Computed values

| crystal | symmetry | system | functional | remark | result | expt. |
|---|---|---|---|---|---|---|
| In1 Y2 (10-10) | #194 | t_film = 13.8 Å | DFT (PBEsol) | - | E_vac − EF 3.56 eV | - |
| PbSbAsO6 | P312 | - | DFT (PBE) | - | mh* (harmonic average over directions) 0.674 m0; G_VRH 47.46 GPa; E_Hill 123.4 GPa; highest zone-center phonon frequency of the computed cell 653.5 cm-1; mixing energy relative to PbAs₂O₆ and PbSb₂O₆ in the P-31m structure 12.95 meV atom⁻¹; ν_VRH 0.300 | - |
| diamond-cubic germanium (111) | - | 9.8 Å film with H-terminated surfaces | DFT (PBE) | - | valence band maximum below the vacuum level 4.34 eV | - |
| karrooite (MgTi2O5) | Cmcm | (001) surface, 14.8 Å film | SevenNet-l3i5+D3(BJ) (machine-learned potential) | - | γ_surf 1.41 J/m2 | - |
| Al1 Ga1 P1 Sb1 | #160 | - | DFT (PBEsol) | - | V/N 24.5 Å^3/atom | - |
| As1 Cu2 | #129 | - | DFT (PBE) | - | average DOS within approximately ±0.4 eV of the Fermi level 0.301 states/eV per atom | - |
| spinel MgRh₂O₄ | - | gold atom occupying a magnesium lattice site (AuMg), on 1 of 8 sublattice sites | B3LYP | doubtful: the step to a band edge, which was taken from another method's bands, may not hold here | computed HOMO-LUMO energy gap ΔEHL 0.724 eV | - |
| ordered Sc₀.₅In₀.₅N | #166 | neutral nitrogen vacancy (VN) (next to 3 In and 3 Sc), 32-atom supercell, elemental reference states | r2SCAN meta-GGA | - | defect formation energy 2.98 eV | - |
| Cr5 Te8 | #164 | vanadium atom occupying a chromium lattice site (site 2 of 3), doped with 20% vanadium | PW91 | - | average DOS within approximately ±0.4 eV of the Fermi level 0.419 states/eV per atom; spin polarization around the Fermi energy 58.21 %; net spin magnetization integrated over the cell 12.86 μ_B; maximum local spin moment 2.792 μ_B | - |
| Mg2CdZnO4 | P3m1 | - | DFT (PBE) | - | elastic stiffness c13 84.30 GPa; elastic stiffness c33 171.3 GPa; elastic stiffness c44 29.57 GPa; ν_VRH 0.359; polycrystalline longitudinal sound velocity 5.876 km s⁻¹; polycrystalline transverse sound velocity 2.756 km s⁻¹ | - |
| Pd1 Pt1 S1 Te1 | #160 | 2D sheet, 1 layer thick | r2SCAN+D3(BJ) | - | mean nearest-neighbour distance 2.460 Å; separation of the outermost nuclei along the surface normal 3.777 Å; lattice parameter a 3.788 Å | - |
| ordered KI₀.₇₅Cl₀.₂₅ | #221 | neutral potassium vacancy (VK) (next to 2 Cl and 4 I), calculated in a cell of 32 atoms | RPBE | doubtful: the moment doesn't fit the electron count, so bands are partly filled on this k-mesh | net spin magnetization integrated over the cell 0.678 μ_B; maximum local spin moment 0.113 μ_B | - |
| Al3 Co1 Ir2 | #164 | - | SCAN | doubtful: it includes the strain energy of another functional's geometry | mixing energy relative to CoAl and IrAl in the Pm-3m structure -16.56 meV atom⁻¹ | - |
| Ge2 Hf1 O8 Sn1 | #35 | neutral interstitial hydrogen (Hᵢ), 24-atom supercell, elemental reference states | SevenNet-0+D3(BJ) (machine-learned potential) | - | defect formation energy 0.45 eV | - |
| Al3 B2 Ga1 N6 | #8 | neutral boron vacancy (VB) (site 2 of 2), calculated in a cell of 36 atoms | DFT (PBEsol) | - | average outward displacement of the defect's nearest neighbors 0.364 Å; greatest distance moved by any host atom 0.509 Å | - |
| Bi1 O4 Sc3 Se2 | #38 | - | DFT (PBEsol) | - | average electron effective mass 0.80 m0 | - |
| Li1 Mo1 Na1 O6 Ti1 | #146 | - | PET-MAD-S 1.6+D3(BJ) (machine-learned potential) | - | bulk elastic modulus 99 GPa | - |
| Ni | Fm-3m | (111) surface, 8.1 Å film | LDA (VWN) | - | net magnetization 0.66 μ_B/atom | - |
| Co1 Cu2 (0001) | #164 | t_film = 19.0 Å | DFT (PBE) | - | γ_surf 1.42 J/m2 | - |
| ordered Hf₀.₇₅Ti₁.₂₅N | #38 | - | PET-OMat-S (machine-learned potential) | - | G_VRH 117.6 GPa; E_Hill 292.9 GPa; highest zone-center phonon frequency of the computed cell 591.8 cm-1 | - |
| rock-salt GeC | Fm-3m | - | r2SCAN meta-GGA | - | E_form 1.24 eV per atom | - |
| TlCl | Fm-3m | - | DFT (PBE) | - | direction-averaged optical dielectric constant 4.045; orientationally averaged refractive index in the long-wavelength limit 2.011; ne − no 0.000 | TlCl (CsCl type, Pm-3m): electronic permittivity 5.1 (infrared reflectivity oscillator fit); TlCl (Pm-3m): refractive index 2.136 (high-frequency electronic limit, n infinity) |
| K2 S2 Se1 | #36 | - | r2SCAN+D3(BJ) | - | static εr 7.5 | - |
| Ag1 Cu1 Na2 O4 | #6 | neutral copper on the silver site (CuAg), +0.5% biaxial strain in the (100) plane of the ordered structure, 32-atom supercell, referenced to the pure elements | DFT-LDA | doubtful: it includes the strain energy of another functional's geometry | defect formation energy -1.17 eV | - |
| orthorhombic TiNiSi | Pnma | - | DFT (PBEsol) | - | average DOS within approximately ±0.4 eV of the Fermi level 0.533 states/eV per atom | - |
| CdZnO2 | P3m1 | - | SevenNet-0 (machine-learned potential) | - | G_VRH 25.33 GPa; E_Hill 70.41 GPa; elastic stiffness c11 136.5 GPa; elastic stiffness c12 85.44 GPa; elastic stiffness c13 85.85 GPa; elastic stiffness c33 180.0 GPa | - |
| SrCuP | P63/mmc | neutral Cu vacancy, 24-atom cell | r2SCAN meta-GGA | - | average outward displacement of the defect's nearest neighbors 0.067 Å; greatest distance moved by any host atom 0.089 Å | - |
| Co5 Nb3 Ni3 | #8 | - | DFT (PBEsol) | - | average DOS within approximately ±0.4 eV of the Fermi level 1.181 states/eV per atom; spin polarization around the Fermi energy -29.27 %; maximum local spin moment 0.640 μ_B | - |
| Bi1 Sb3 Te6 | #8 | 2D sheet, 3-layer stack | PBE+D3(BJ) | - | mean nearest-neighbour distance 3.029 Å; separation of the outermost nuclei along the surface normal 27.58 Å; mean layer spacing 10.07 Å | - |
| Au1 La1 (110) | #221 | t_film = 21.0 Å | RPBE | - | E_vac − EF 2.63 eV | - |
| SrAl4 | I4/mmm | - | DFT (PBE) | - | E_form -0.23 eV per atom | - |
| In2GaAl2As5 | Cm | neutral As vacancy (next to 3 Al and 1 In), 30-atom cell | optB88-vdW | - | computed HOMO-LUMO energy gap ΔEHL 0.000 eV | - |